clean (100)-oriented TiN surface, reaction [C5H7O2]* + Mo(NtBu)2(NMe2)2 → NMe2* + [C5H7O2]Mo(NtBu)2(NMe2)* (Mo(NtBu)2(NMe2)2 = bis(tert-butylimido)bis(dimethylamido)molybdenum) at a full inhibitor layer of acetylacetone (enol) (bound by Hacac → C5H7O2* + ½ H2; 3.4 per nm²), simulation cell cross-section 1.78 nm²
functional: optB88-vdW//r²SCAN+rVV10
remark: not checked against measurements; from a constrained structure, not a true saddle
ΔE‡ relative to the separated reactants: 4.27 eV

gaseous NbS⁺, triplet, cation of: niobium monosulfide
functional: PBE0-D3(BJ)//ωB97X-D3(BJ)
remark: the singlet is spin-contaminated, so the true gap is probably about twice this
singlet–triplet splitting ΔE$_{ST}$ (singlet minus triplet, no ZPE): 0.33 eV

oxygen vacancy (V_O) in amorphous indium gallium zinc oxide with In:Ga:Zn = 1:3:6, mean of the samples
functional: r2SCAN
remark: a learned potential made the glass; not checked against measurements
migration energy for long-range transport measured from the global-minimum site, charge state +2: 1.48 eV

Ag in #225, free-standing [100] NW (diameter 1.55 nm), longitudinal transport at 300 K, 45 atoms per period
functional: r2SCAN
remark: not checked against measurements
G$_{ball}$ (ΔE$_F$ = -0.2 eV): 16.2 G₀
G$_{ball}$ (ΔE$_F$ = -0.1 eV): 17.1 G₀
G$_{ball}$ (ΔE$_F$ = +0.1 eV): 19.5 G₀
G$_{ball}$ (ΔE$_F$ = +0.2 eV): 16.4 G₀

CaAgBi in #194, r2SCAN lattice parameters and atomic positions
functional: r²SCAN + Boltzmann transport with a constant mean free path
remark: not checked against measurements; without dispersion, so weakly bound layers or chains may lie too far apart; its Fermi surface is small, so slight doping could change this greatly
three-axis average of the transverse orbital MR at a field-mean free path product of 100 T nm: 7.3 %
three-axis average of the transverse orbital MR at a field-mean free path product of 1000 T nm: 280 %
longitudinal Lorentz-force magnetoresistance Δρ/ρ$_0$ (three-axis mean, B × mean free path = 100 T nm): 1.3 %
longitudinal Lorentz-force magnetoresistance Δρ/ρ$_0$ (three-axis mean, B × mean free path = 1000 T nm): 13 %

gaseous MoFCl2, name: dichlorofluoromolybdenum
functional: B2GP-PLYP-D3(BJ)//ωB97X-D3(BJ)
remark: not checked against measurements
vertical ionization potential: 9.27 eV
first adiabatic ionization energy: 9.01 eV
vertical first electron affinity: 1.38 eV
adiabatic electron affinity (AEA): 2.07 eV
negative-ion vertical detachment energy: 2.88 eV

one Au atom on free-standing monolayer 1H-MoSe2 with one Se vacancy in the upper face, where it lands from below
functional: r²SCAN+rVV10
net Bader charge of Au: -0.07 e
m$_{Hirshfeld}$(Au): 0.50 μB
total magnetisation: 1 μB
r$_{min}$(Au–Se): 2.77 Å

non-crystalline In–Ga–Zn oxide with [In]:[Ga]:[Zn] = 4:2:3, O atom (bonded to 2 In, 1 Ga and 1 Zn; 2.73 Å from the defect) at an O vacancy holding two H (charge +2; as one H on metal and a hydroxyl; the missing O was bonded to 3 In and 1 Zn; nearest metals In at 2.0 Å, Zn at 2.1 Å, In at 2.3 Å, In at 2.7 Å and Ga at 3.1 Å)
functional: r2SCAN
remark: such values missed their lab check; a learned potential made the glass; the sign means little, as η is near 1
oxygen-17 quadrupolar coupling C_Q: -1.94 MHz
asymmetry η$_Q$ of the quadrupole coupling tensor: 0.98

bond scission of adsorbed AlF$_3$ that gives AlF$_2$* and F* on rhodium (111)
functional: r²SCAN+rVV10//rev-vdW-DF2
remark: the same calculation in rev-vdW-DF2 missed its lab check; the slab's lower magnetic state isn't used
forward activation barrier from the adsorbed reactant: 1.20 eV
apparent activation energy relative to the gas-phase reactant: -0.49 eV

hydroxylated (101) surface of α-cristobalite SiO$_2$, 4.9 OH nm⁻², all single silanols, reaction O-H* + GaMe3 → O-GaMe2* + CH4 (first ligand exchange), periodic surface cell, 1.63 nm²
functional: r²SCAN+rVV10
remark: not checked against measurements
ΔE$_{ads}$ before reaction (negative if bound): -0.80 eV
reaction energy after desorption of the gaseous product, relative to the separated reactants: -1.45 eV
reaction energy at the most stable site found, from separated reactants to separated products: -1.80 eV
E(adsorbed products) − E(separated reactants), before desorption: -1.67 eV
desorption energy of the gaseous product: 0.22 eV

cyclo[CH$_2$CH$_2$CH$_2$CH$_2$CH]_ads → cyclo[CH$_2$CH$_2$CH$_2$CHCH]_ads + H_ads at the molybdenum (111) surface
functional: harmonic transition-state theory on optB88-vdW//rev-vdW-DF2
remark: the same calculation in rev-vdW-DF2 missed its lab check on barriers
log10 k$_{fwd}$ (s⁻¹) at 200 °C: 10.7
log10 k$_{fwd}$ (s⁻¹) at 300 °C: 11.1
log10 k$_{fwd}$ (s⁻¹) at 400 °C: 11.4
log10 k$_b$ (s⁻¹ per site, unit coverages) at 300 °C: 5.6

NiAl in #221, surface step with line direction [001] on the (110) plane, vicinal (210), terrace width = 6.1 Å, step height = 1 layer, unreconstructed, minimum-energy edge termination (PBEsol, midpoint μ), CN_min = 8 (Al), Al excess vs bulk + terraces = 0.5 atoms/period, site: Ni with CN = 10, r$_{cut}$ = 2.98 Å
functional: PBEsol
atomic shift from the bulk-truncated position perpendicular to the vicinal plane (positive toward the vacuum): -0.14 Å
average bond length change relative to bulk: -2.4 %
centre of gravity of the occupied d states referenced to the Fermi energy: -2.12 eV

the hcp Ru(0001) / fcc Ir(111) junction, listed from the bottom up, strained by up to 0.3%, close-packed rows parallel
functional: PBEsol + Landauer transport
remark: the same calculation in r2SCAN missed its lab check; an idealized interface
specific resistance: 0.305 fΩ m²
mean probability of electron backscattering into the lower Ru for incidence from that side: 30.4 %
mean electron reflectivity seen from the upper Ir: 39.6 %
area-normalized Landauer conductance: 1.147 ×10¹⁵ S/m²

Ir(111), with a quarter layer of O in fcc hollows (2×2), C atom (bonded to 3 H and N; C-N 1.35 Å; one of 2 alike) of intact adsorbed ZrCp(NMe2)3, coverage 0.98 per nm²
functional: PBEsol ΔSCF on r²SCAN+rVV10 geometries
remark: its lab check passed, but had no case like this
C 1s core-electron binding energy (CEBE) from E$_F$ on a scale anchored to one measured line: 284.72 eV

adatom-bearing Cu(111), reaction Cu(HCOO)* + HCOOH(g) → Cu(HCOO)2* + 0.5 H2(g) at the added Cu atom (originally bonded to 3 Cu), 1.37 nm^2 surface supercell
functional: r²SCAN+rVV10
remark: not checked against measurements; a state may be metastable
ligand-uptake reaction energy: -0.89 eV

bare amorphous InGaZnO4, Cl atom (bonded to Si; Cl-Si 2.09 Å; one of 2 alike) of intact adsorbed SiCl4, coverage 0.86 per nm²
functional: HSE06 ΔSCF on r²SCAN+rVV10 geometries
remark: not checked against measurements; one small patch, and a learned potential made the glass; at best metastable, as a reacted form is lower
Cl 2p3/2 binding energy shift relative to Cl bonded to Si in gas-phase SiCl$_4$: -1.53 eV

gas-phase reaction GaH2(CF3) → GaH + CHF3
functional: transition-state theory on ωB97M(2)//PBE0-D3(BJ)
remark: not checked against measurements
log10 k∞ (s⁻¹) at 200 °C: -15.5
log10 k∞ (s⁻¹) at 300 °C: -10.4
log10 k∞ (s⁻¹) at 400 °C: -6.8

fcc polycrystalline Au interconnect with a 1 nm dielectric liner, trench aspect ratio (depth:width) of 2, 295 K, walls fully diffuse, grain size = linewidth
functional: PBEsol + a Boltzmann-Landauer line model
remark: not checked against measurements; some of the line model's inputs missed their lab checks; the grain boundaries' resistance may not be converged; the grain boundaries' resistance may depend on the cell
normalized line resistance R/L for a 8 nm trench width: 1770 Ω/μm
normalized line resistance R/L for a 10 nm trench width: 833 Ω/μm
normalized line resistance R/L for a 15 nm trench width: 234 Ω/μm
normalized line resistance R/L for a 20 nm trench width: 100 Ω/μm
normalized line resistance R/L for a 50 nm trench width: 8.57 Ω/μm
normalized line resistance R/L for a 12 nm trench width: 464 Ω/μm

interstitial H in amorphous Ga2O3, 180-atom sample no. 1
functional: r²SCAN + transition-state theory
remark: a learned potential made the glass; the activation energy is too high, to judge by measurements
lg(D / cm² s⁻¹) at 100 °C, Fermi level at E$_C$, with trapping at charge -1: -18.4
lg(D / cm² s⁻¹) at 200 °C, Fermi level at E$_C$, with trapping at charge -1: -14.6
lg(D / cm² s⁻¹) at 300 °C, Fermi level at E$_C$, with trapping at charge -1: -12.2
lg(D / cm² s⁻¹) at 400 °C, Fermi level at E$_C$, with trapping at charge -1: -10.5

a shorted capacitor of wurtzite AlN (0001) between Hf-ended HfN(111) electrodes, 8 cation planes thick, rock-salt HfN strained to fit the film, abrupt single-domain model, at the interface that the polarization points away from
functional: r²SCAN+rVV10
remark: not checked against measurements
vertical distance between the outermost film cations and the electrode's surface plane: 2.34 Å
buckling Δz of the first electrode plane: 0.00 Å
areal Bader charge density of the nearer half of the electrode: 6.95 e/nm²
mean N Bader charge (outermost N sites of the film): -2.36 e
max. height of film N above the film's terminating cation layer: 0.64 Å

gaseous Mo(CO)(PMe3), name: carbonyl(trimethylphosphine)molybdenum
functional: ωB97M-V//ωB97X-D3(BJ)
multiplicity of the electronic ground state: 3

clean tungsten (110) surface, reaction Ru(tmm)(CO)3 → C7H5O3Ru* + H* (by C-H scission; Ru(tmm)(CO)3 = tricarbonyl(trimethylenemethane)ruthenium) at a full inhibitor layer of aniline (bound by aniline → C6H6N* + ½ H2; 2.0 per nm²), simulation cell cross-section 1.48 nm²
functional: rev-vdW-DF2//r²SCAN+rVV10
remark: not checked against measurements
ΔE‡ relative to the separated reactants: -0.93 eV
reaction barrier from the adsorbed state: 3.56 eV
change in transition-state energy due to the inhibitor (inhibited − uninhibited, most favorable site on each): 4.07 eV

3C-SiC (F-43m) with B on 6.25% of the C sites (3.0×10²¹ cm⁻³), periodic array of neutral dopants, at the undoped r2SCAN lattice, no spin-orbit coupling
functional: r2SCAN
remark: not checked against measurements
doping-induced shift of the lowest level of the split conduction band edge: 0.119 eV
spectral weight carried by the lowest level arising from the conduction-band-edge splitting: 67 %
doping-induced energy shift of the second level from the bottom of the split CB edge manifold: 0.183 eV
spectral weight of the second-lowest level of the split conduction band edge: 33 %

AsO$_2$(H$_3$SiO$_4$)(OH)⁻ (aq), tetrahedral, singlet, ligand bound by 1 O, protonated at O ×3; ligand, in any protonation state: silicate
functional: B3LYP-D4/C-PCM with 12 explicit outer waters
As–O(ligand) distance (mean): 1.758 Å
mean As–oxo bond distance: 1.664 Å
mean As–O(hydroxo) distance: 1.753 Å
total number of HBs donated to the outer solvating waters: 4
total number of HBs accepted from the outer solvating waters: 8

electron-induced loss of a singly charged chlorine cation from gas-phase WH$_2$Cl$_2$ leaving neutral WH$_2$Cl and 2 free electrons
functional: B2GP-PLYP-D3(BJ)//ωB97X-D3(BJ)
remark: not checked against measurements
0 K thermochemical threshold energy: 17.41 eV

W adatom on free-standing monolayer WSi$_2$N$_4$
functional: rev-vdW-DF2
thermodynamically stable charge state with the Fermi level at mid-gap: 0.00 e

polar orthorhombic (Pca21) ZrO2 with Fe on 6.25% of the cation sites and compensating vacancies on 1.56% of the O sites, stress-free, one quasi-random Zr30Fe2O63 cell
functional: r²SCAN+rVV10
cell volume per cation: 33.72 Å3
d$_{polar}$, anion average, referenced to fluorite sites: 0.261 Å
total magnetic moment of the cell (spin only, ferromagnetic initialization): 10 μB

amorphous Si$_3$N$_4$ with surface densities of 4.3 NH$_2$ and 4.3 NH per nm², reaction N-H* + MoCl5 → N-MoCl4* + HCl at a full inhibitor layer of 2,2,6,6-tetramethyl-3,5-heptanedione (enol) (bound by Hthd + NH2* → C11H19O2* + NH3; 1.7 per nm²), less one molecule per cell,, simulation cell cross-section 1.16 nm²
functional: rev-vdW-DF2//r²SCAN+rVV10
remark: not checked against measurements; an unconfirmed saddle; its edge-sharing tetrahedra may be unusually reactive; one patch of a glass that a learned potential made; the adsorbed precursor is ionized, so this holds only at about one per cell; the reference layer relaxed to a lower form; the slab has a lower form
reaction barrier from the adsorbed state: 0.15 eV

monoclinic HfO$_2$ in #14, substitutional Ni on the Hf site (Ni$_{\mathrm{Hf}}$), most stable configuration of each charge state
functional: HSE06
remark: the supercell may bias an open shell's anisotropy; not checked against measurements
strain derivative of the defect formation energy, dE_f/dε, for biaxial tension in the (001) plane, q = -2, E$_F$ at the VBM: -47 meV/%
dE^f/dε under [100] uniaxial tension, charge state -2, E$_F$ = E$_V$: -86 meV/%

gas-phase silylation reaction SiHCl$_3$ + SiH$_4$ → SiH$_3$SiCl$_3$ + H$_2$
functional: r²SCAN-D4//ωB97X-D3(BJ)
remark: not checked against measurements
enthalpy change of the reaction at 298 K: 4.7 kJ/mol

gas-phase reaction BiEt3 + NH3 → BiEt2(NH2) + C2H6
functional: PBE0-D3(BJ)
remark: not checked against measurements
reaction enthalpy ΔH$_r$ at T = 298 K: -6.5 kJ/mol
entropy change of the reaction at 298 K and 1 bar: 15 J/(mol K)

SiClF* → SiF* + Cl* on the Si-terminated tetragonal WSi$_2$(112) surface
functional: RPBE//rev-vdW-DF2
forward activation barrier from the adsorbed reactant: 0.34 eV